First-principles data

Within r2SCAN+rVV10, Al2TeSe (R3m) is found to have a computed smallest direct gap of 1.802 eV.
Within r2SCAN+rVV10, Na2Cu2SeTe (P4mm) is found to have a cell volume per atom of 20 A^3/atom.
Within r2SCAN, Ag2CuIn (#156) is found to have a lattice constant a of 3.014 Å, a c-axis length of 8.902 Å, a crystal density of 9.343 g/cm^3, a mean nearest-neighbour (NN) spacing of 2.745 Å, a min. In–1NN distance of 2.752 Å and a largest In–ligand distance in the first coordination shell of 3.014 Å.
Within PBEsol, Co2Fe2Mn (#44) (-1% strain applied along the [100] axis) (remark: doubtful) is found to have a largest Co–ligand distance in the first coordination shell of 2.441 Å and a mean transverse normal strain of -0.255 %.
Within SevenNet-l3i5 (machine-learned potential), CaPbSn2O6 (Pmm2) is found to have a cell volume per atom of 14 A^3/atom.
InTaAs2I2 (Pm) (at 1 GPa) was studied in PBE+D3(BJ), where its lattice constant a equals 6.065 Å, its b-axis length equals 3.816 Å, its c-axis length equals 6.841 Å, its crystal density equals 7.335 g/cm^3, its mean nearest-neighbour (NN) spacing equals 2.701 Å and its average In-site bond length (3 nearest neighbors) equals 2.692 Å.
B2 RuAl (Pm-3m) (+1% biaxial strain in the (111) plane) was studied in PBE, where its density of states within about 0.2 eV of the Fermi energy equals 0.797 states/eV per atom and its mean magnitude of the group velocity on the Fermi surface equals 5.532 10⁵ m/s.
Within PBE, In4NP3 (#215) (+1.6% biaxial strain parallel to (001), zero out-of-plane strain) is found to have a mean nearest-neighbour (NN) spacing of 2.407 Å, a min. In–1NN distance of 2.300 Å and a largest In–ligand distance in the first coordination shell of 2.586 Å.
Cr4F13K (#82) was studied in PBE+U, where its formation energy from the elements equals -2.8 eV/atom.
ordered Sn0.125Ge0.875 (#215) was studied in GFN1-xTB (tight binding), where its density of states within about 0.2 eV of the Fermi energy equals 0.043 states/eV per atom, its Hill shear modulus equals 30.44 GPa, its VRH Young's modulus equals 79.69 GPa, its C11 equals 101.3 GPa, its C12 equals 53.64 GPa and its C44 equals 35.85 GPa.
Within Stillinger-Weber (force field), Cd2Hg2SeTe3 (#160) (ε_biax = -0.75% in the (0001) plane) is found to have an E_strain of 0.925 meV/atom and a ⟨σ∥⟩ (tension positive) of -0.612 GPa.
SnZr3Ge4 (P-43m) was studied in r2SCAN, where its cell volume per atom equals 29 A^3/atom.
Hf2N3V (#164) (ε_biax = +1.2% in the (11-20) plane) was studied in PBEsol, where its cell volume per atom equals 11 A^3/atom.
Al2As2CsLa (#6) was studied in HSE06@PBE (remark: doubtful: the step to a band edge, which was taken from another method's bands, may not hold here), where its computed energy band gap equals 0.7 eV.
Within r2SCAN, Lu2SSe2 (#187) (remark: doubtful: it includes the strain energy of another functional's geometry) is found to have a formation energy from the elements of -1.9 eV/atom.
Within MACE-MPA-0 (machine-learned potential), Hf2O6Zr (#21) is found to have a cell volume per atom of 25 A^3/atom.
Within PBEsol, Fe4GdSc (#216) (remark: not the ground state) is found to have a cell volume per atom of 14 A^3/atom.
GeHfN4Si (#8) (ε_biax = +2.4% in the (001) plane) was studied in PBE, where its E_strain equals 14.14 meV/atom and its ⟨σ∥⟩ (tension positive) equals 7.980 GPa.
Within RPBE, Br2PPb2Rb (#187) (remark: without LO-TO splitting) is found to have a highest optical phonon frequency at Γ of 197 1/cm.
Co2PdPtCu4 (P4mm) was studied in PBE, where its magnetic moment equals 0.5 μ_B/atom.
CoNiRu2Si8 (#8) (+2% [010] uniaxial strain, lateral dimensions fixed) was studied in PBEsol, where its mean nearest-neighbour (NN) spacing equals 2.325 Å, its min. Si–1NN distance equals 2.265 Å and its largest Si–ligand distance in the first coordination shell equals 2.871 Å.
Within LDA, MoTi (#65) is found to have a lowest zone-centre optic mode frequency (negative when imaginary) of 184.5 1/cm.
Within SevenNet-0 (machine-learned potential), Al5CuMoTa (#123) is found to have a C11 of 150.7 GPa, a C12 of 154.2 GPa, a C13 of 117.9 GPa, a C33 of 239.4 GPa and a C44 of 39.81 GPa.
Within PBEsol, M'-YTaO4 (P2/c) (+0.5% biaxial strain in the (100) plane) is found to have an orientationally averaged effective hole mass (harmonic average) of 1.843 mₑ, an E_strain of 0.402 meV/atom and a ⟨σ∥⟩ (tension positive) of 1.349 GPa.